| Formula | Symmetry | Case | Method | Remark | Result |
|---|---|---|---|---|---|
| cesium hexaiodostannate(IV) | Fm3̄m, No. 225 | under biaxial strain of +1% in the (110) plane, other dimensions fixed | PBE | - | strain energy per atom 0.473 meV/atom; mean in-plane stress σ∥ (positive = tensile) 0.152 GPa |
| hafnium zirconate | P4̄m2, No. 115 | at the lattice parameters of HfTiO₄ | LDA | doubtful: the result may have an error that comes from the set-up or the analysis | average electron effective mass 0.86 m_0 |
| HfWN₂ | P6̄m2, No. 187 | uniaxial ε_[0001] = -2.4%, ε⊥ = 0 | PBE | - | density of electronic states g(E) within roughly 0.2 eV on either side of the Fermi level 0.367 states/eV per atom; strain energy per atom 9.089 meV/atom; uniaxial stress (tension positive) -10.80 GPa |
| Zr2WTiSi4 | Pm | - | r2SCAN | - | length of lattice vector a 5.117 Å; b 3.742 Å; c-axis length 6.659 Å; crystallographic density Dx 6.862 g/cm^3; ⟨dNN⟩ 2.525 Å; conventional unit cell angle β 92.04 degrees |
| PbSi₇C₈ | R3m, No. 160 | +0.5% equibiaxial strain in (0001) | PBEsol | - | εzz (z normal to the (0001) plane) -0.124 % |
| In₂TeS | Fmmm, No. 69 | -2% equibiaxial strain in (100) | r2SCAN | - | length of lattice vector a 7.046 Å; b 11.52 Å; c-axis length 11.54 Å; crystallographic density Dx 5.525 g/cm^3; ⟨dNN⟩ 2.824 Å; shortest S nearest-neighbour distance 2.505 Å |
| ZnHgBr₄ | - | sheet, +2.4% equibiaxial in-plane strain | HSE06@PBE | - | electron affinity (EA) 4.41 eV |
| TiGe | P6₃/mmc, No. 194 | atoms initially in the NiAs-type arrangement | r2SCAN | - | formation energy from the elements -0.49 eV/atom |